DFT results

Within LAK ΔSCF on r2SCAN geometries, a Zn atom (neighbours O at 1.89 and 1.89 Å; H at 1.60 Å; nearest metal Zn at 2.81 Å; 1.6 Å from the defect) at an O vacancy holding two H (charge 0; as two H on metals; the missing O was bonded to 2 In and 2 Zn; nearest metals Zn at 1.9 Å, In at 2.2 Å, In at 2.5 Å, Zn at 2.7 Å and Zn at 3.6 Å) in amorphous In-Zn-O with In:Zn = 1:5 (remark: not checked against measurements; a learned potential made the glass) is found to have a Zn 2p XPS binding energy shift vs. the mean over Zn atoms in the defect-free film of 0.96 eV. A Zn atom (neighbours O at 1.91, 1.98, 2.01 and 2.04 Å; nearest metal Ga at 2.87 Å; 2.41 Å from the defect) at interstitial H (charge +1; as a hydroxyl; nearest metals Zn at 2.4 Å, Zn at 2.4 Å, Zn at 2.5 Å, In at 2.8 Å and Ga at 2.8 Å) in amorphous In-Ga-Zn oxide (In:Ga:Zn = 1:3:6) was studied in r2SCAN ΔSCF (remark: not checked against measurements; a learned potential made the glass; includes a lasting rearrangement of the glass; without the cell's charged background, about 0.2 eV higher per unit of positive charge), where its Zn 2p XPS binding energy shift vs. the mean over Zn atoms in the defect-free film equals 0.10 eV. A pair made of antisite Ga on the As sublattice and a Zn substitutional on Ga in GaAs (charge -1, atom: Zn with 3 As at 2.39 Å and 1 Ga at 3.07 Å, part of the defect) was studied in HSE06 ΔSCF on r2SCAN geometries (remark: such values missed their lab check, which had only other elements; one k-point can split like atoms by about 0.3 eV), where its Zn 2p core-level shift with respect to Zn_Ga in the -1 charge state equals 0.65 eV. A Zn atom (neighbours O at 2.00, 2.02, 2.08, 2.12 and 2.13 Å; nearest metal In at 3.02 Å) in amorphous In-Ga-Zn oxide (In:Ga:Zn = 4:1:1) (defect-free, quenched sample 7) was studied in LAK ΔSCF on r2SCAN geometries (remark: not checked against measurements; a learned potential made the glass), where its Zn 2p XPS binding energy shift vs. the mean over Zn atoms in the defect-free film equals -0.34 eV.